Calculated properties

Compound  Space group  Theory  Result
LBO (LiB3O5)  Pna21  DFT-r2SCAN  elastic constant (C44) 73.9 GPa; elastic constant (C55) 87.6 GPa; elastic constant (C66) 42.3 GPa
Ni6Pd2Pt  P42/mnm  DFT-r2SCAN  energy of formation 0.0 eV per atom